According to optB86b-vdW, Pt4CuAl3 (space group No. 10) has a ΔH_f of -0.81 eV atom⁻¹.
According to MS2, CaSeF6 (space group No. 12) (remark: doubtful: it includes the strain energy of another functional's geometry) has a ΔH_f of -2.36 eV atom⁻¹.
At the HSE06 level, Sc2InS (space group No. 160) (remark: doubtful: it includes the strain energy of another functional's geometry) shows a ΔH_f of -1.25 eV atom⁻¹.
At the HSE06 level, Mg2SnGeP4 (space group No. 82) shows a ΔH_f of -0.37 eV atom⁻¹.
At the HSE06 level, Si5GeSn4 (space group R3m) (remark: doubtful: it includes the strain energy of another functional's geometry) shows a ΔH_f of 0.12 eV atom⁻¹.
At the RPA@r2SCAN level, CaIr2In2 (space group No. 139) (I4/mmm starting geometry) (remark: doubtful: it includes the strain energy of another functional's geometry) shows a ΔH_f of -0.29 eV atom⁻¹.
At the rev-vdW-DF2 level, ScGe2BiTe5 (space group No. 160) shows a ΔH_f of -0.42 eV atom⁻¹.
According to MS-B86bl, Ti6Al2O (space group No. 225) has a ΔH_f of -0.82 eV atom⁻¹.
According to r2SCAN, TiSnPt2S8 (space group C2/m) has a ΔH_f of -0.68 eV atom⁻¹.
At the PBEsol level, Hg2MgTe3 (space group I4/mmm) shows a ΔH_f of -0.30 eV atom⁻¹.
According to rev-vdW-DF2, Mo3Ti2Se7Te3 (space group No. 156) has a ΔH_f of -0.60 eV atom⁻¹.
At the PBEsol level, GeSnSTe (space group No. 160) shows a ΔH_f of -0.26 eV atom⁻¹.
At the HSE06 level, IrCuZnGa (space group No. 119) (remark: doubtful: it includes the strain energy of another functional's geometry) shows a ΔH_f of -0.32 eV atom⁻¹.
At the SevenNet-l3i5 (machine-learned potential) level, NiV2Ge2 (space group No. 12) shows a ΔH_f of -0.23 eV atom⁻¹.
At the r2SCAN level, K2AgAuTe2 (space group No. 12) shows a ΔH_f of -0.72 eV atom⁻¹.
At the N12 level, CoCu3Al4 (space group No. 123) (remark: doubtful: it includes the strain energy of another functional's geometry) shows a ΔH_f of -0.30 eV atom⁻¹.